Computed values

Formula, Space group, Case, Functional, Remark, Highest zone-center phonon [cm-1]
monoclinic AgCsO2, "C2/c, #15", -, SevenNet-l3i5 (machine-learned potential), without LO-TO splitting, 560
tetragonal PbSiSn2, "I-42d, #122", -, PBEsol, without LO-TO splitting, 319
SnSi7, Cm, -0.8% biaxial strain in the (001) plane, PET-OMat-S (machine-learned potential), without LO-TO splitting, 501
orthorhombic In2K, "Imma, #74", -, PET-OMAD-S (machine-learned potential), without LO-TO splitting, 133
trigonal F6KNaTi, "P312, #149", "biaxial ε∥ = +3%, (10-10) plane", r2SCAN, without LO-TO splitting, 591
BaSrSn2N4, I-4, +0.5% uniaxial strain along [110], PBEsol, without LO-TO splitting, 654
monoclinic Ga4HfMo2Ti5, "C2/m, #12", +2.4% biaxial (001) strain at constant perpendicular cell length, PET-OMAD-S (machine-learned potential), without LO-TO splitting, 278
rhombohedral Cd3HgS2Se2, "R3m, #160", under +1.12% shear between [0001] and [11-20], r2SCAN, without LO-TO splitting, 280